Within RPBE ΔSCF on r²SCAN+rVV10 geometries, a Co atom (bonded to 7 C, and to 2 Ir of the surface) of intact adsorbed CoCp(CO)2 on clean Ir(111) surface (adsorption density 0.98 nm⁻²) (remark: not checked against measurements; partly dissociated, with a bond stretched by over 18%; at best metastable, as a reacted form is lower; less sure for a transition metal in a compound) is found to have a core-level Co 2p3/2 binding-energy shift (relative to Co bonded to 7 C in gaseous CoCp(CO)2, after adding the adsorbate-free surface's work function) of -2.11 eV.
Within optB88-vdW//r²SCAN+rVV10, MoCl5 adsorbed on a full inhibitor layer of aniline (bound by aniline + OH* → C6H6N* + H2O; 2.7 per nm²), less one molecule per cell, on a-TiO2 with a surface OH coverage of 4.1 per nm² (supercell area of 1.46 nm²) (remark: not checked against measurements; one patch of a glass that a learned potential made) is found to have a molecular E_ads, negative for exothermic adsorption of -1.83 eV.
Within r²SCAN-D4/SMD//B3LYP-D4 with 12 explicit outer waters, the reaction [Cu(H2O)6]²⁺ + CN⁻ ⇌ [Cu(CN)(H2O)4]⁺ + 2 H2O in aqueous solution (ligand, in any protonation state: cyanide) (remark: the same calculation in ωB97M-V/SMD missed its lab check; the method's mean absolute error on like measurements is 1.9 log units) is found to have a log₁₀ K_bind (25 °C) of 13.4.
the Al-terminated θ-CuAl2(110) / L12 Al3Sc(111) junction (from bottom to top, 4:3 cell coincidence, strain no more than 2.1%, close-packed rows aligned) was studied in PBEsol + Landauer transport (remark: the same calculation in r2SCAN missed its lab check on sharp joins of pure metals; an idealized interface), where its specific resistance equals 1.67 fΩ m², its average reflection probability for electrons incident from the lower CuAl2 equals 65.5 %, its mean electron reflection probability for incidence from the upper Al3Sc equals 41.8 % and its G/A (Landauer) equals 0.3221 ×10¹⁵ S/m².
the appearance of F⁺ from gaseous OF2 under electron impact (co-products: OF + 2 e⁻) was studied in B2GP-PLYP-D3(BJ)//ωB97X-D3(BJ) (remark: not checked against measurements), where its thermochemical reaction threshold ΔE(0 K) equals 18.84 eV.
the aqueous half-reaction [CoCl3(H2O)3] + e⁻ ⇌ [CoCl3(H2O)3]⁻ was studied in r²SCAN-D4/SMD//B3LYP-D4 with no outer waters and a literature proton hydration energy (remark: the same calculation in ωB97M-V/SMD missed its lab check; the method's mean absolute error on like measurements is 0.26 V), where its standard electrode potential vs SHE equals 1.06 V.
Within r²SCAN+rVV10, initially bare diamond(100), with symmetric dimers (2×1), after adsorbing 7.9 F per nm² (1.01 nm² cell) (remark: r2SCAN+rVV10's magnetism here may be an artefact; this method missed its lab check on level shifts) is found to have an energy of the slab's highest occupied electronic state, with the vacuum level at zero of -7.45 eV and a conduction band edge position of the slab vs. vacuum of -4.76 eV.
An O atom (bonded to 1 In and 2 Ga; 2.97 Å from the defect) at an O vacancy (charge +2; the missing O was bonded to 1 In, 1 Ga and 1 Zn; nearest metals Ga at 2.1 Å, Zn at 2.1 Å, In at 2.5 Å, Ga at 3.0 Å and Zn at 3.4 Å) in InGaZnO4 with an amorphous structure was studied in r2SCAN (remark: such values missed their lab check; a learned potential made the glass), where its ¹⁷O NMR quadrupolar coupling parameter C_Q equals 5.44 MHz and its EFG asymmetry parameter η equals 0.58.